With SevenNet-l3i5 (machine-learned potential), we obtain for CuZnO2 in R-3m a frequency of the lowest Γ-point optical mode (negative values denote imaginary frequencies) of -109.9 cm^-1.

With DFT-r2SCAN, we obtain for CsMn2P2 in I4/mmm (remark: doubtful: the run may have ended in a false, metastable or unconverged electronic or spin state) a frequency of the lowest Γ-point optical mode (negative values denote imaginary frequencies) of 69.91 cm^-1.